{"formula": "bare Pt(111)", "case": "band of the symmetric Pt-O stretch of O bonded to three Pt (one mode per cell) at the reacting site after the step MoO2Cl2 → MoOCl2* + O*, 1.1 nm² cell", "xc": "DFT (PBEsol)", "remark": "such values missed their lab check in r2SCAN+rVV10; the product may have lower forms", "harmonic frequency [cm⁻¹]": 455}
{"formula": "amorphous Al2O3 on amorphous In3GaZn2O8", "case": "Zn atom (bonded to 4 O at 1.87 to 2.01 Å; 2.2 Å from the defect's centre; 2.6 Å into the amorphous In3GaZn2O8 from the interface) at an O vacancy (charge +2; 1.1 Å into the amorphous In3GaZn2O8 from the interface) in a stack", "xc": "PBEsol ΔSCF on HSE06 geometries", "remark": "atoms' shifts narrowly missed their lab check; one small model of the interface; includes a wider rearrangement of the stack", "ΔEB(Zn 2p) referenced to the average line position inside the a-In3GaZn2O8 layer without the defect [eV]": 0.69, "Zn 2p ΔBE (initial-state part, ref. mean BE inside a-In3GaZn2O8 without the defect) [eV]": 0.59, "screening contribution to the Zn 2p binding-energy shift with respect to the average inside the a-In3GaZn2O8 without the defect [eV]": 0.10}
{"formula": "monoclinic ZrO2", "case": "complex formed by Al substituting for Zr and Ta substituting for Zr, charge +1, spin 1/2, about C1 symmetry, nucleus: Al with 6 O at 1.85 to 2.07 Å, part of the defect, 2.07 Å from the atom with the most spin", "xc": "r2SCAN on HSE06 geometries", "remark": "a lower, rearranged state exists; the isotropic part lacks core polarization", "a_iso(²⁷Al) [MHz]": -17.3, "²⁷Al anisotropic hyperfine constant b (A∥ = a + 2b) [MHz]": 0.71}
{"formula": "the gas-phase protolysis Si(CH3)2(OH)2 + H2O → Si(CH3)(OH)3 + CH4", "xc": "PW6B95-D3(BJ)//ωB97X-D3(BJ)", "remark": "the same calculation in ωB97M-V missed its lab check on activation energies", "enthalpy of activation at 298 K (singlet pathway, from separated reactants) [kJ/mol]": 162.5}
{"formula": "In2O3 in the amorphous phase", "case": "108 O atoms, defect-free, quenched sample 7", "xc": "r2SCAN with semicore states", "remark": "such values missed their lab check; a learned potential made the glass", "overall mean magnitude of the ¹⁷O NMR quadrupolar coupling C_Q [MHz]": 3.16, "average magnitude of C_Q(¹⁷O) for the 44 O atoms bonded to 3 metals [MHz]": 4.47, "average magnitude of C_Q(¹⁷O) for the 64 O atoms bonded to 4 metals [MHz]": 2.26}
{"formula": "MgO", "case": "complex formed by Ti substituting for Mg and a missing O atom, charge -1, spin 3/2, about C4v symmetry, nucleus: O with 5 Mg at 2.01 to 2.12 Å and 1 Ti at 2.24 Å, 2.24 Å from the atom with the most spin, mean of 4 alike", "xc": "r2SCAN on HSE06 geometries", "¹⁷O CQ [MHz]": 0.23, "Voronoi atomic spin population ρ [electrons]": 0.069}
{"formula": "α-cristobalite SiO2(101) surface with 4.9 single silanol groups per nm²", "case": "band of the O-H stretch of hydrogen-bonded OH bonded to Hf (one mode per cell) at the reacting site before the step O-Hf(C5H5)(NMe2)(OH)* + H2O → O-Hf(C5H5)(OH)2* + HNMe2 (earlier: HfCp(NMe2)3 binds at O-H and loses NMe2 as HNMe2, then H2O replaces the grafted group's NMe2 with OH, releasing HNMe2), 1.6 nm² cell", "xc": "r2SCAN+rVV10", "remark": "not checked against measurements", "per-cell infrared absorption intensity for light polarized normal to the surface [km/mol]": 35}
{"formula": "gas-phase insertion Ni(tmeda)Cl2 + SiF2 → Ni(SiClF2)(tmeda)Cl", "case": "tmeda: tetramethylethylenediamine", "xc": "r2SCAN-D4//ωB97X-D3(BJ)", "remark": "the same calculation in ωB97M-V missed its lab check on transition metals' reaction enthalpies", "H(products) − H(reactants) at 298 K [kJ/mol]": -178.4}